We ran HSE on Mn₄FePtPd₄ (P4mm, tetragonal) (on the lattice of Mn4FePtNi4) and found that its calculated band gap is 0.0 eV.
When ScPb2TaO6 (P4/mbm) (-3% uniaxial strain along [100], other dimensions held) is calculated with HSE, the calculated band gap is 2.8 eV.
When SrVF6 (R-3m) (spins alternating (10-11) planes) is calculated with optB88-vdW, the calculated band gap is 0.2 eV.
We ran DFT-LDA on Al₄CO₄ (Cmc2₁, orthorhombic) and found that its calculated band gap is 3.8 eV.
When Al₅N₂P₂Sb (I4̄m2, tetragonal) is calculated with DFT-LDA, the calculated band gap is 0.0 eV.
When Pt₄S (P4̄2₁c, tetragonal) (at 10 GPa) is calculated with HSEsol, the calculated band gap is 0.0 eV.
When C6H4S4 (P21/c) (at 6 GPa) is calculated with rVV10, the calculated band gap is 0.8 eV.
We ran HSE on CaNiO₂ (P4/mmm, tetragonal) (at 4 GPa) (remark: doubtful) and found that its calculated band gap is 1.6 eV.
We ran HSE on AlCu5 (P2/m) (on the lattice of NiCu5) and found that its calculated band gap is 0.0 eV.
We ran GGA-PBEsol on Sr4Au3Sb (I4/mmm) (+2% biaxial strain in the (001) plane) and found that its calculated band gap is 0.0 eV.
We ran HSE on NbMoMgC (P-3m1) (on the lattice of NbMoInC) and found that its calculated band gap is 0.0 eV.
We ran OFR2 on Nb4ZrC3 (P63/mmc) and found that its calculated band gap is 0.0 eV.
When WCrNi (Imma, orthorhombic) (-1% biaxial strain in the (010) plane) is calculated with optPBE-vdW, the calculated band gap is 0.0 eV.
We ran DFT-LDA on C4H11NO2Te (Pmn21) (at 6 GPa) and found that its calculated band gap is 2.3 eV.
We ran GGA-PBEsol on Sc8ZrP6 (R-3) (at 1.5 GPa) and found that its calculated band gap is 0.0 eV.
We ran B3PW91 on HfSeS (P3̄m1, trigonal) and found that its calculated band gap is 1.4 eV.
When Al₃In₃P₂N₃Sb (Pmm2, orthorhombic) (-0.5% biaxial strain in the (100) plane) is calculated with r²SCAN, the calculated band gap is 0.0 eV.
We ran SG4 on Pb₂Zn₂S₃Te (Amm2, orthorhombic) and found that its calculated band gap is 0.2 eV.
When MgZn₂SeTe₂ (P3m1, trigonal) is calculated with HSE, the calculated band gap is 1.5 eV.
We ran OFR2 on InGa₃Al₄N₂P₆ (Cm, monoclinic) (+1.2% shear strain between [100] and [010]) and found that its calculated band gap is 0.0 eV.
When Mn₄N (Pm3̄m, cubic) (+1.5% biaxial strain in the (110) plane) is calculated with r²SCAN, the calculated band gap is 0.0 eV.
When ordered Ti₅Ta₀.₅Nb₀.₅ (C2/m, monoclinic) is calculated with HSE, the calculated band gap is 0.0 eV.
We ran r2SCAN0 on MgCd₂Hg₂Te₅ (Imm2, orthorhombic) and found that its calculated band gap is 1.8 eV.
We ran HSE on BaGa2SnO6 (P4/mmm) and found that its calculated band gap is 0.0 eV.